Simulation summary

Within r²SCAN, a (10-10) slab of Ca$_{2}$Cu$_{3}$Ga (P6$_{3}$/mmc, No. 194) (t$_{film}$ = 4.6 Å) is found to have an E$_{vac}$ − E$_{F}$ of 2.7 eV.
A two-dimensional structure of Hf$_{2}$S$_{5}$SeTi (Cm, No. 8) (1-layer slab) was studied in SCAN+rVV10, where its energy of cleavage equals 0.3 J/m^2.
Ta substituting for Ti (next to 6 V) in Ti5V7 (P-3m1) (1 in 15) was studied in HISS, where its D(E) averaged from about 0.4 eV below to about 0.4 eV above E$_{F}$ equals 1.197 states/eV per atom.
Sn replacing P (SnP) in ordered BeGe$_{0.5}$Si$_{0.5}$P$_{2}$ (I-4, No. 82) (1/16 substitution) was studied in PET-OMat-S (machine-learned potential), where its ΔE$_{sub}$ equals 2.3 eV.
CuAl2-type Ta2Ni (I4/mcm) was studied in HSE06, where its bulk modulus B$_{0}$ equals 233 GPa.
Within MACE-MPA-0 (machine-learned potential), ordered Mo$_{0.5}$W$_{0.5}$Ru$_{2}$Ni$_{2}$ (Amm2, No. 38) is found to have an isotropic shear modulus μ (Hill approximation) of 97.89 GPa, an isotropic Young's modulus in the Voigt–Reuss–Hill (VRH) scheme of 260.6 GPa, a highest Γ-point phonon frequency of the simulation cell of 221.0 1/cm, a ΔH$_{mix}$ relative to MoRu$_{2}$Ni$_{2}$ (I4mm) and WRu$_{2}$Ni$_{2}$ (I4mm) of -1.031 meV per atom, a Poisson's ratio from the Hill-averaged bulk and shear moduli of 0.331 and a longitudinal sound velocity v$_{l}$ (polycrystalline) of 5.805 km/s.
A neutral Sb-on-Co antisite in Ti2FeCoSb2 (R3m) (24-atom cell) was studied in PBEsol+DMFT, where its largest long-lived d-shell local moment in the paramagnetic state equals 0.142 Bohr magnetons and its max. d-shell μ$_{inst}$ equals 1.683 Bohr magnetons.
Pt substituting for Ir in MgScIrNi (F-43m) (1 in 8) was studied in r²SCAN, where its D(E) averaged from about 0.4 eV below to about 0.4 eV above E$_{F}$ equals 0.427 states/eV per atom.